compound, space group, theory, volume [Å³/atom]
NiCoMnSi, "F-43m, no. 216", DFT (r2SCAN), 11.4